Calculated properties

- monoclinic Ca2Ir2ZnGa3 (space group #8): DFT-r2SCAN calcium 3d density of states at the Fermi energy per eV per calcium atom 0.31, iridium 5d density of states at the Fermi energy per eV per iridium atom 0.47, zinc 3d density of states at the Fermi energy per eV per zinc atom 0.014, gallium 4s density of states at the Fermi energy per eV per gallium atom 0.048, gallium 4p density of states at the Fermi energy per eV per gallium atom 0.52
- tetragonal Ba2Cu3O4Br2 (space group #139): DFT-r2SCAN distance between the nearest copper and oxygen atoms 1.93 Å, distance between the nearest barium and oxygen atoms 2.77 Å, distance between the nearest barium and bromine atoms 3.29 Å